First-principles data

## tetragonal In$_{4}$BiSe$_{3}$ (space group I4/mmm, #139), with the lattice vectors of In$_{4}$BiTe$_{3}$
DFT (PBEsol) results
density of states N(E) averaged over approximately E$_{F}$ ± 0.2 eV: 0.436 states/eV per atom